Computed values

| Compound | Symmetry | Case | Method | Result |
|---|---|---|---|---|
| Zr$_{2}$VC$_{3}$ | Immm | - | PBE | density of electronic states g(E) within roughly 0.4 eV on either side of the Fermi level 0.354 states/eV per atom |
| ordered Ge$_{0.2}$Si$_{0.8}$C | P3m1 | In$_{Ge}$, on 1 of 4 sublattice sites | GFN1-xTB (tight binding) | computed largest eigenvalue gap in the neighborhood of the Fermi level 1.821 eV; computed HOMO-LUMO energy gap ΔE$_{HL}$ 0.000 eV |